Calculated properties

1. Cs4K2CuSi2O8 (P42/mnm): r2SCAN meta-GGA 300 K effective density of valence-band states NV 9.4e+20 cm⁻³, VB1–VB2 splitting in the spin channel of the VBM 0.00 eV, absolute VBM↑–VBM↓ separation 0.66 eV
2. SnScCo2O6 (R3): r2SCAN+U 300 K effective density of valence-band states NV 3e+20 cm⁻³, VB1–VB2 splitting in the spin channel of the VBM 0.14 eV, absolute VBM↑–VBM↓ separation 0.10 eV
3. Co2Ba2ClF7 (P21/m): r2SCAN+U 300 K effective density of valence-band states NV 7.9e+20 cm⁻³, VB1–VB2 splitting in the spin channel of the VBM 0.00 eV, absolute VBM↑–VBM↓ separation 0.07 eV
4. GdYCBr2 (P3m1): r2SCAN+rVV10 300 K effective density of valence-band states NV 1.2e+20 cm⁻³, VB1–VB2 splitting in the spin channel of the VBM 0.00 eV, absolute VBM↑–VBM↓ separation 0.11 eV
5. Rb3NiO2 (P42/mnm): r2SCAN+rVV10 300 K effective density of valence-band states NV 6.4e+20 cm⁻³, VB1–VB2 splitting in the spin channel of the VBM 0.00 eV, absolute VBM↑–VBM↓ separation 0.49 eV
6. ScNpMoO6 (P42nm): r2SCAN meta-GGA 300 K effective density of valence-band states NV 1.3e+21 cm⁻³, VB1–VB2 splitting in the spin channel of the VBM 0.00 eV, absolute VBM↑–VBM↓ separation 1.91 eV
7. PuMgCsTe3 (Cmcm): r2SCAN+rVV10 300 K effective density of valence-band states NV 1.7e+19 cm⁻³, VB1–VB2 splitting in the spin channel of the VBM 0.17 eV, absolute VBM↑–VBM↓ separation 0.72 eV
8. PuTlSbO6 (Cm): r2SCAN meta-GGA 300 K effective density of valence-band states NV 4.3e+20 cm⁻³, VB1–VB2 splitting in the spin channel of the VBM 0.43 eV, absolute VBM↑–VBM↓ separation 0.66 eV
9. Fe(SO4)2 (P1): r2SCAN+U 300 K effective density of valence-band states NV 3.6e+20 cm⁻³, VB1–VB2 splitting in the spin channel of the VBM 0.01 eV, absolute VBM↑–VBM↓ separation 0.21 eV
10. MgCrF5 (C2/c): r2SCAN+U 300 K effective density of valence-band states NV 2.2e+20 cm⁻³, VB1–VB2 splitting in the spin channel of the VBM 0.02 eV, absolute VBM↑–VBM↓ separation 1.92 eV
11. CrFeTeO6 (P42nm): r2SCAN+U 300 K effective density of valence-band states NV 1.5e+20 cm⁻³, VB1–VB2 splitting in the spin channel of the VBM 0.00 eV, absolute VBM↑–VBM↓ separation 0.73 eV
12. Co2TiO4 (Imma): r2SCAN+U 300 K effective density of valence-band states NV 1.5e+19 cm⁻³, VB1–VB2 splitting in the spin channel of the VBM 0.58 eV, absolute VBM↑–VBM↓ separation 0.40 eV
13. VCr2LiO6 (R3): r2SCAN+U 300 K effective density of valence-band states NV 1.7e+20 cm⁻³, VB1–VB2 splitting in the spin channel of the VBM 0.12 eV, absolute VBM↑–VBM↓ separation 1.43 eV
14. Na3Cr4F12 (R-3): r2SCAN+U 300 K effective density of valence-band states NV 3e+20 cm⁻³, VB1–VB2 splitting in the spin channel of the VBM 0.01 eV
15. VMgTlBr6 (C2): r2SCAN+U+rVV10 300 K effective density of valence-band states NV 9.7e+19 cm⁻³, VB1–VB2 splitting in the spin channel of the VBM 0.14 eV, absolute VBM↑–VBM↓ separation 0.01 eV
16. FeMg2I6 (C2/m): r2SCAN+U+rVV10 300 K effective density of valence-band states NV 2.1e+20 cm⁻³, VB1–VB2 splitting in the spin channel of the VBM 0.00 eV